crystal	symmetry	system	method	remark	result
ScCoFeSi2	I-4m2	Os_{Fe}, 1 in 5	OFR2	doubtful: it includes the strain energy of another functional's geometry	energy of substitution 0.05 eV
Zr2Si	I4/mcm	Ni_{Zr}, 1 in 16	DFT (PBEsol)	-	density of states within about 0.4 eV of the Fermi energy 0.685 states/eV per atom